Computed values

| formula | space group | case | method | remark | result |
|---|---|---|---|---|---|
| Sn2SiGe2 | Cm | - | r²SCAN | - | transverse speed of sound in a polycrystal 2.804 km/s; elastic Debye temperature 309.0 K |
| hexagonal NbMoRuC | P-6m2 | - | SCAN+rVV10 | - | density of states within about 0.2 eV of the Fermi level 0.555 states/eV per atom |
| trigonal TiPd2O6 | P-31m | - | PBEsol | - | lowest optical phonon at the zone centre (negative if imaginary) 197.8 cm⁻¹ |
| rhombohedral SrNbO3 | R-3c | - | TPSS | - | energy of formation -2.90 eV per atom |
| orthorhombic SnPbSi2O8 | Cmmm | - | r²SCAN | - | energy of formation -1.96 eV per atom |
| rhombohedral Ta2GaC | R3m | - | HSE06 | - | density of states within about 0.2 eV of the Fermi level 0.295 states/eV per atom; mean Fermi velocity 6.434 10⁵ m/s |
| monoclinic ordered In1.5Ga0.5Te5 | Cm | - | PET-MAD-S 1.6+D3(BJ) (machine-learned potential) | - | bulk modulus 19 GPa |
| W2AuPd3 | Pmm2 | +0.8% uniaxial strain along [001] | CHGNet 0.3.0 (machine-learned potential) | - | lowest optical phonon at the zone centre (negative if imaginary) 36.87 cm⁻¹ |
| tetragonal ScZn2Sb | I4/mmm | - | mBEEF | - | volume 19.2 Å³ per atom |
| monoclinic Ni2CuZn | C2/m | - | PBEsol | - | density of states within about 0.2 eV of the Fermi level 0.720 states/eV per atom; mean Fermi velocity 4.004 10⁵ m/s; shear modulus (Hill average) 70.60 GPa; Young's modulus (Hill average) 188.0 GPa; largest spin moment on one atom 0.044 μB; Poisson's ratio (Hill average) 0.332 |
| BaY2Se3 | P-3m1 | - | MACE-MPA-0 (machine-learned potential) | - | elastic constant C44 49.08 GPa; Poisson's ratio (Hill average) 0.274; longitudinal speed of sound in a polycrystal 4.314 km/s; transverse speed of sound in a polycrystal 2.407 km/s; elastic Debye temperature 263.3 K |
| rhombohedral MnFe2Zn4 | R-3m | - | r²SCAN | - | lowest optical phonon at the zone centre (negative if imaginary) 53.22 cm⁻¹ |
| rhombohedral Sc2SnS4 | R-3m | - | rVV10 | doubtful: the cell is unstable against strain in DFT | elastic constant C11 65.02 GPa; elastic constant C12 36.42 GPa; elastic constant C13 13.18 GPa; elastic constant C33 36.97 GPa; elastic constant C44 -14.67 GPa |
| cubic Cs2SrMnBr6 | Fm-3m | - | PBEsol | - | net moment 0.50 μB per atom |
| monoclinic Pb6Se3S2 | C2/m | - | LDA | doubtful: it includes the strain energy of another functional's geometry | energy of mixing from Pb6S5 and Pb6Se5 in the C2/m structure 6.865 meV/atom |
| tetragonal InAsS4 | I-4 | - | PET-OMAD-S+D3(BJ) (machine-learned potential) | doubtful: it relaxed to a cell whose proportions differ from the given one's by over 8% | volume 23.1 Å³ per atom |